First-principles data

crystal; system; functional; remark; segregation energy from the eighth atomic layer to the second atomic layer (negative if favourable) [eV]; segregation energy from the eighth atomic layer to the third atomic layer (negative if favourable) [eV]; segregation energy from the eighth atomic layer to the fourth atomic layer (negative if favourable) [eV]
H-passivated Ge(111); neutral S atom on Ge's site, in-plane supercell area 1.25 nm²; HSE06-D3(BJ)//r2SCAN+rVV10; "r2SCAN+rVV10 missed its lab check; includes a rearrangement of the surface"; -0.56; -0.04; 0.00